First-principles data

crystal	space group	case	measured	functional	remark	electron effective mass [m_e]
K4WO5	I4	-	-	PBEsol	-	0.73
C8H2F4O4	C2/m, no. 12	external pressure of 4.5 GPa	-	r2SCAN+D4	doubtful	2.99
InGa4AlP6	Pmm2	+3% uniaxial strain along [001], other dimensions held	-	HSE06	-	0.41
ZrSn2S4Se2	Cm	+2.4% uniaxial strain along [010], other dimensions held	-	LDA	-	0.79
CsGdTe2	P63/mmc, no. 194	-	-	HSE06	-	0.43
BaHfNa2Se4	I-42m, no. 121	-	-	LDA	-	1.74
Hg2PbS3	P3m1, no. 156	same cell size and shape as PbCd2S3	-	r2SCAN	-	0.16
As3B7Sb4	R3, no. 146	-2.4% (0001) biaxial strain	-	r2SCAN	-	0.31
AgBiBr6Cs2	Fm-3m, no. 225	-1.2% (001) biaxial strain	-	SCAN	-	0.29
Ag4Ga4S6SeTe	P1, no. 1	-	-	r2SCAN	-	0.16
AlKO4Si	I-4, no. 82	-	-	optB88-vdW	-	0.50
C18H10Cl2As2	P21/c, no. 14	-	-	r2SCAN+D3(BJ)	-	2.33
C8H6N2O2Se4	P-1	on the lattice of C8H6N2O2S4	-	HSE06+D3(BJ)	-	0.57
C10H6F6N2O2	P-1, no. 2	external pressure of 6 GPa	-	HSE06+D3(BJ)	doubtful: the cell isn't fully relaxed	1.61
As2Cd2O7	P-1, no. 2	-	-	r2SCAN	-	0.30
RaMnTeO6	P312	at 2 GPa	-	PBEsol	-	0.86
NaCl-type OSr	-	-	electron mass = 0.77 m_e (polaron, Hall mobility)	vdW-DF2	-	0.53
BiSeI	P21/m	-1% biaxial strain in the (100) plane	-	r2SCAN+D3(BJ)	-	0.26
As2S5	C2/m	-	-	optB88-vdW	-	0.32
MgPb2S3	I4/mmm, no. 139	-	-	PBEsol	-	0.19
Ag2O4PbSi	P-6m2, no. 187	-	-	r2SCAN	-	0.98
Br4Na2Zn	Cmmm, no. 65	-	-	MGGAC	-	0.49
GeLi2PbS3Se	Cc, no. 9	-	-	r2SCAN	-	0.39
TiPtSn2S8	P2/m	-	-	r2SCAN+D3(BJ)	doubtful	0.97
C20H14N2	P-1, no. 2	external pressure of 1 GPa	-	rVV10	-	2.82
AsLiRb5Sb	R3m, no. 160	same cell size and shape as K5LiSbAs	-	r2SCAN	-	0.20
BaCuPTe4	I-4, no. 82	-	-	LAK	-	1.20
Ca2Se4Sn	Cmmm, no. 65	-	-	r2SCAN	-	0.21
Al5As2GaP4	Cm, no. 8	-	-	r2SCAN+rVV10	doubtful	0.42
C6H6Cl2N2O	P-1, no. 2	-	-	r2SCAN+D3(BJ)	doubtful	3.47
Cd2HgZn2Te5	R3m	-	-	PBEsol	doubtful: the gap is so narrow that the bands may be inverted	0.03
NaCu2VS4	P-42m	+1.2% uniaxial strain along [110]	-	HSE06	doubtful	2.81